r2SCAN+rVV10 gives (cyclopentadienyl)tris(dimethylamido)hafnium adsorbed on a full inhibitor layer of butanoic acid (bound by nPrCOOH + OH* → C4H7O2* + H2O; 3.4 per nm²), less one molecule per cell, on amorphous SiO2 with 4.1 OH per nm² (1.45 nm² cell) (remark: one patch of a glass that a learned potential made; the slab has a lower form) a minimum N(molecule)–H(surface) distance of 1.58 angstrom, a z-position of the precursor Hf relative to the top heavy atom of the undisturbed layer of 0.5 angstrom and a Q$_{Bader}$(adsorbate) of 0.14 e. HSE06 hybrid DFT gives interstitial Mo in zinc-blende InP (F-43m) (remark: a lower state may be missing; this method missed its lab check on levels) a spectral width of the emission at room temperature (e⁻ capture, initial q = +2) of 0.28 eV. DD-RSH-CAM gives the Ru interstitial (Ru$_{i}$) in c-BN (remark: a lower state may be missing; this method missed its lab check) a most positive thermodynamically stable charge state of 2 e and a lowest stable net charge of -2 e. B2GP-PLYP-D3(BJ)//ωB97X-D3(BJ) gives the gas-phase dissociative ionization e⁻ + Nb(O)Me → NbO + CH3⁺ + 2 e⁻ (remark: not checked against measurements) a thermodynamic threshold (T = 0 K) of 12.34 eV. ωB97X-D3(BJ) predicts that the gas-phase ligand exchange MoCp2Cl2 + AlH3 → MoHCp2Cl + AlH2Cl has a bond length r(Mo–Cl) (reactant 1, reacting bond) of 2.44 angstrom, a MBO(Mo–Cl) for the reacting bond in the first reactant of 0.91, an atomic charge of Mo in the first reactant from Hirshfeld population analysis of 0.50 e, an Al–H interatomic distance for the bond undergoing reaction in the second reactant of 1.59 angstrom, an Al–H Mayer bond order in the second reactant (reacting bond) of 0.95 and a Hirshfeld charge at the Al center of the second reactant of 0.49 e. HSE06 hybrid DFT gives a defect pair of a Zn monovacancy and a Si-for-Zn substitution (V$_{Zn}$–Si$_{Zn}$) in zincite (ZnO) (charge-state-specific ground-state geometry) (remark: not checked against measurements) an Ω$_{rel}$ for q = +1 with E$_F$ at the valence-band maximum of 0.5 Å3, a relaxation volume ΔV$_{rel}$ of the +1 charge state, Fermi energy at the conduction band edge of 3.1 Å3, a gradient of formation energy against tensile biaxial strain, (001) plane, charge +1, p-type limit (E$_F$ at VBM) of -37 meV/%, a rate of change of the formation energy with uniaxial-stress tensile strain along [100], q = +1, Fermi energy at the valence band edge, lowest value over orientations of -35 meV/% and a strain coefficient of the formation energy (tension positive) for uniaxial loading along [100] with free lateral relaxation, most positive over orientations, charge +1, Fermi level at E$_V$ of 11 meV/%. ωB97M-V/SMD//B3LYP-D4 with 12 explicit outer waters and a learned potential's vibrations predicts that the aqueous conversion of [SnF(H2O)5]³⁺ (octahedral, singlet) to [SnF(H2O)6]³⁺ (capped trigonal prismatic, singlet) (mass-balanced with liquid-phase water) (remark: not checked against measurements; unsure by about 10 kJ/mol) has a change in standard Gibbs free energy at 25 °C of 32.0 kJ mol⁻¹. r2SCAN meta-GGA gives He in an interstitial site at the coherent twin boundary with (112) twin plane in W (Im$\bar{3}$m) a QTAIM charge of He at the energetically most favorable site in the fault of -0.18 e, a nearest-neighbour distance of He at the lowest-energy site in the fault of 1.777 angstrom, a QTAIM charge of He at a site remote from the fault of -0.22 e, a shortest bond length of He in the bulk-like region away from the fault of 1.914 angstrom and a relaxation volume far from the fault of 5.4 Å3. r2SCAN meta-GGA predicts that Cd-doped GaAs (F-43m, 6.25% of Ga sites substituted, 1.4×10²¹ cm⁻³) (host at its undoped r2SCAN lattice constants, with an ordered array of neutral impurities) (remark: not checked against measurements) has a calculated ΔE$_g$ from dopant-induced strain only of -0.099 eV. HSE06 hybrid DFT gives O vacancy with added F near the amorphous Al$_2$O$_3$/amorphous In$_3$GaZn$_2$O$_8$ interface (6.7 Å into the a-In$_3$GaZn$_2$O$_8$ from interface 2) (remark: one site in one model; shallow levels aren't counted) a charge state stable throughout the band gap of amorphous In$_3$GaZn$_2$O$_8$ of 1 e. B3LYP-D4/C-PCM with 12 explicit outer waters gives [Hf(NO$_2$)(OH)$_3$(H$_2$O)$_3$] in water (capped octahedral, singlet, ligand bound by 1 O; ligand, in any protonation state: nitrite) a ⟨r(Hf–O_lig)⟩ of 2.366 angstrom, a mean Hf–OH bond distance of 2.060 angstrom, a mean Hf–O(water) bond distance of 2.293 angstrom, a hydrogen-bond number N$_{HB}$ (donor: solute, acceptor: outer waters) of 7 and a count of accepted hydrogen bonds from outer-sphere water of 7. r2SCAN meta-GGA gives a substitutional Ni dopant (Ni$_{Si}$) in diamond cubic Si (M$_{tot}$ = 1 μ_B at q = +1, M$_{tot}$ = 0 μ_B at q = 0) (remark: the spin is unsure) a ΔQ in the one-dimensional configuration coordinate diagram (+1/0) of 2.02 amu^½ Å and a maximum atomic displacement between charge states +1 and 0 of 0.12 angstrom.